* ordered BaTe0.5S0.5 (R-3m, rhombohedral), (10-14) surface plane: r2SCAN+rVV10 surface formation energy 0.41 J/m²
* Ti3BO (P21/c, monoclinic): r²SCAN V/N 11.5 Å3/atom
* FeWSi (Ama2, orthorhombic): r²SCAN V/N 12.2 Å3/atom
* In2Ag5Cu (P4/mmm, tetragonal), (111) surface plane: r²SCAN surface formation energy 0.85 J/m²
* Ge3F8 (P21/c, monoclinic): r2SCAN+rVV10 self-trapped hole level depth 3.49 eV, hole self-trapping energy 1.50 eV, hole polaron hopping barrier 0.56 eV
* β-As2Te3 (R-3m): r2SCAN+rVV10 enthalpy of formation 0.01 eV atom⁻¹ [expt.: As2Te3 (C2/m): formation enthalpy -37.656 kJ/mol (298.15 K)]
* Mg3Ca3Te2O12 (Ia-3d, cubic): r2SCAN+rVV10 bulk modulus K 114 GPa
* Si4SeS7 (Cccm): HSE calculated direct band gap 3.26 eV, calculated band gap including spin-orbit coupling 3.22 eV
* In2CuPt2Zr3Sb (Amm2, orthorhombic), (010) surface plane: r²SCAN work function Φ 4.05 eV
* SnInPt (P4/mbm, tetragonal): r²SCAN bulk modulus K 112 GPa
* ordered IrSbTe0.5S0.5 (P21, monoclinic), (010) surface plane: r2SCAN+rVV10 surface formation energy 0.99 J/m²
* CsB3H (I4/mmm, tetragonal): GGA-PBEsol enthalpy of formation -0.23 eV atom⁻¹
* Er5Pd2Cu (I4/mcm): r²SCAN ρ 9.81 g/cm³, DOS at E_F 0.958 per eV per atom
* HgRbCs (R3m, rhombohedral): r²SCAN enthalpy of formation -0.11 eV atom⁻¹
* V7SiO20 (P-1, triclinic): r2SCAN+U (remark: the magnetic order is undecided) net magnetic moment μ 0.04 μ_B/atom
* Al12C5S8 (I-4): a fit to the RPA's screening (on r2SCAN's bands) range-separation parameter μ 1.28 Å⁻¹